First-principles data

With LAK on r²SCAN geometries, we obtain for an In atom (bonded to 6 O; 3.50 Å from the defect) at interstitial H (charge -1; as a hydroxyl; nearest metals Ga at 2.3 Å, Zn at 2.5 Å, Zn at 2.5 Å, Zn at 2.5 Å and Ga at 2.6 Å) in amorphous 4:2:3 indium-gallium-zinc oxide (remark: such values missed their lab check, which had only other elements; a learned potential made the glass; it may ionize in a larger cell; metals trap two of the electrons, and in HSE06 such forms are almost never as stable as charge +1) a quadrupole coupling C_Q of ¹¹⁵In of -219 MHz.

With r²SCAN with semicore states, we obtain for an In atom (bonded to 5 O at 2.00 to 2.43 Å) in amorphous InGaZnO4 of low density (4.75 g/cm³) (defect-free, quenched sample 6) (remark: such values missed their lab check, which had only other elements; a learned potential made the glass) a quadrupole coupling C_Q of ¹¹⁵In of -366 MHz.

Calculations on an In atom (bonded to 5 O at 2.07 to 2.18 Å) in amorphous 10:1:1 indium-gallium-zinc oxide (defect-free, quenched sample 2) with HSE06 on r²SCAN geometries (remark: such values missed their lab check, which had only other elements; a learned potential made the glass) yield a quadrupole coupling C_Q of ¹¹⁵In of -140 MHz.

Calculations on an In atom (bonded to 5 O at 2.10 to 2.18 Å) in amorphous In2O3 (defect-free, quenched sample 1) with r²SCAN (remark: such values missed their lab check, which had only other elements; a learned potential made the glass) yield a quadrupole coupling C_Q of ¹¹⁵In of 297 MHz and a field-gradient asymmetry η of 0.12.